Calculated properties

According to PBEsol, Ga2B5As2Sb5 (R3m) has an electronic density of states near the Fermi level (within about 0.4 eV) of 0.172 states/eV per atom. At the LDA level, BiTl2O5 (C2/c) shows an electronic density of states near the Fermi level (within about 0.4 eV) of 0.208 states/eV per atom. According to HSEsol+SOC, ReWMoNbSe8 (Pmm2) has an electronic density of states near the Fermi level (within about 0.4 eV) of 0.281 states/eV per atom. At the PBEsol level, Ta2Ca3O3Se4 (P63) (remark: doubtful: the average over energy may be far from the value at the Fermi level itself, and can even change the other way) shows an electronic density of states near the Fermi level (within about 0.4 eV) of 0.281 states/eV per atom. According to r2SCAN, Mn5Ni6Si (Immm) has an electronic density of states near the Fermi level (within about 0.4 eV) of 0.417 states/eV per atom, a spin polarization near EF of -17.49 % and a maximum site-projected spin moment of 3.857 μ_B. According to WC, RuTiZr4N6 (Amm2) has an electronic density of states near the Fermi level (within about 0.4 eV) of 0.405 states/eV per atom. At the LDA level, SnV2O6 (P-31m) (NM calculation) shows an electronic density of states near the Fermi level (within about 0.4 eV) of 0.650 states/eV per atom. According to PBEsol, Ba4Ir4Ga2SiGe (I4mm) has an electronic density of states near the Fermi level (within about 0.4 eV) of 0.532 states/eV per atom. At the optB86b-vdW level, SnGaMn (I4/mmm) (ferromagnetic (001) sheets with alternating magnetization) shows an electronic density of states near the Fermi level (within about 0.4 eV) of 0.753 states/eV per atom and a maximum site-projected spin moment of 1.802 μ_B. According to rev-vdW-DF2, V2W2S5Te3 (P3m1) has an electronic density of states near the Fermi level (within about 0.4 eV) of 0.360 states/eV per atom, a spin polarization near EF of -21.85 % and a maximum site-projected spin moment of 0.674 μ_B. According to r²SCAN+rVV10, PbHf5Se8 (C2/m) has an electronic density of states near the Fermi level (within about 0.4 eV) of 0.420 states/eV per atom. At the r2SCAN level, Cu11Ir (P-62m) shows an electronic density of states near the Fermi level (within about 0.4 eV) of 0.402 states/eV per atom.